Computed values

formula  symmetry  case  theory  result
hexagonal indium(II) sulfide (InS)  P6₃/mmc  two-dimensional crystal, N = 4 layers  PBE0@PBE  ionization potential 6.66 eV
rhombohedral VWCN  R3m  (11-20) face, t_film = 7.6 Å  PET-MAD-S 1.6 (machine-learned potential)  surface energy 2.50 J/m2